DFT results

r²SCAN gives orthorhombic La3Ir2Ge7 [Cmmm, #65] an imaginary part of the dielectric constant due to interband transitions at 3 eV of 14 and an imaginary part of the dielectric constant due to interband transitions at 5 eV of 9.4.

r²SCAN gives tetragonal Pa2RhC2 [I4/mmm, #139] an imaginary part of the dielectric constant due to interband transitions at 3 eV of 19 and an imaginary part of the dielectric constant due to interband transitions at 5 eV of 9.4.

r²SCAN predicts that orthorhombic Ca3Zn9Ge2 [Immm, #71] has an imaginary part of the dielectric constant due to interband transitions at 0.5 eV of 89, an imaginary part of the dielectric constant due to interband transitions at 0.75 eV of 60, an imaginary part of the dielectric constant due to interband transitions at 1 eV of 47, an imaginary part of the dielectric constant due to interband transitions at 1.25 eV of 34, an imaginary part of the dielectric constant due to interband transitions at 1.5 eV of 28 and an imaginary part of the dielectric constant due to interband transitions at 2 eV of 22.

r²SCAN gives hexagonal Rh2Te [P-62m, #189] an imaginary part of the dielectric constant due to interband transitions at 0.5 eV of 33, an imaginary part of the dielectric constant due to interband transitions at 0.75 eV of 29, an imaginary part of the dielectric constant due to interband transitions at 1 eV of 26, an imaginary part of the dielectric constant due to interband transitions at 1.25 eV of 30, an imaginary part of the dielectric constant due to interband transitions at 1.5 eV of 38 and an imaginary part of the dielectric constant due to interband transitions at 2 eV of 20.